Calculated properties

With PBE0, we obtain for CoIBr (#24) a volume of 37.1 Å³/atom.
With r²SCAN, we obtain for C15b Laves phase CaMgNi$_{4}$ a net moment of 0.23 μB/atom.
Calculations on MgCr$_{2}$SiO$_{6}$ (#2) with r2SCAN+U yield an energy of formation of -2.69 eV/atom.
Calculations on CsLiS (P213) (start: r²SCAN) with GW (G₀W₀@r2SCAN) yield a computed band gap of 4.94 eV.
Calculations on TaMnCo2 (P4/mmm) with r²SCAN yield an energy of formation of -0.24 eV/atom.
With r²SCAN, we obtain for K$_{3}$AcO$_{3}$ (#221) an energy of formation of -2.03 eV/atom.
With r²SCAN, we obtain for RbEuAs$_{2}$O$_{7}$ (#146) (remark: the magnetic order is undecided) a largest atomic moment of 5.93 μB, a magnetisation of 0.35 T and a lead of parallel spins over the best other order of 0.0 meV per magnetic atom.
Calculations on CuSe$_{2}$S$_{7}$ (#5) (no spin) with PBE yield an energy of formation of 0.03 eV/atom.
With r²SCAN, we obtain for ScPt$_{2}$Si$_{2}$ (#129) a shear modulus of 51.2 GPa and a Young's modulus of 140 GPa.
With r²SCAN, we obtain for ThFe$_{2}$B$_{2}$ (#70) a density of 9.56 g/cm³, an energy above competing phases of 72 meV/atom, a cohesive energy of 5.79 eV/atom and a states at Fermi level of 0.37 per eV per atom.
Calculations on B20 TcSi with r²SCAN yield a net moment of 0.00 μB/atom.
Calculations on MgZr2Cu3 (P-3m1) with PBE yield a density of 6.51 g/cm³, a cohesive energy of 4.22 eV/atom and a states at Fermi level of 0.84 per eV per atom.
Calculations on spinel ZnCr$_{2}$Se$_{4}$ (u: 4.6, double counting: following, kelvin: 600) with PBEsol+DMFT at 600 K with U = 4.6 eV, paramagnetic yield a paramagnet's gap by DMFT of 1.0 eV, a paramagnet's largest lasting local moment along one axis by DMFT of 3.2 μB and a largest instantaneous local moment along one axis by DMFT of 3.42 μB. In experiments on ZnCr2Se4 (spinel, Fd-3m), the optical gap is 1.3 eV (298 K).
With r²SCAN, we obtain for LiAl(PO$_{4}$)F (#2) a density of 3.11 g/cm³, an energy above competing phases of -26 meV/atom and a cohesive energy of 5.57 eV/atom. Experiment gives LiAl(PO4)F (P-1) a density of 3.05 g/cm³ (amblygonite, typical average for mineral).
With r²SCAN, we obtain for EuRuIrAs2 (I-4m2) a density of 10.16 g/cm³, a cohesive energy of 5.04 eV/atom and a states at Fermi level of 0.44 per eV per atom.
Calculations on ScCuAl (Cmcm) with PBE yield a computed band gap of 0.00 eV.
With r2SCAN+rVV10, we obtain for double perovskite Cs$_{2}$CuInBr$_{6}$ a volume of 30.7 Å³/atom.
Calculations on KNaSO4 (P3m1) with HSE06 yield an energy of formation of -1.90 eV/atom.
Calculations on Rb$_{2}$KInF$_{6}$ (#9) with r²SCAN yield a net moment of 0.00 μB/atom.
With r²SCAN, we obtain for Hf$_{2}$NiPt (#11) (no spin) an energy of formation of -0.84 eV/atom.
Calculations on rubidium tellurate (#139) with HSE06 yield a computed least direct gap of 3.80 eV.
With r²SCAN, we obtain for CrAl$_{8}$ (#193) a volume of 15.5 Å³/atom.
With r²SCAN, we obtain for LuAgTl (#189) a volume of 22.5 Å³/atom.
Calculations on Mn$_{2}$Ni$_{2}$GeAs (#187) with r²SCAN yield a computed band gap of 0.00 eV.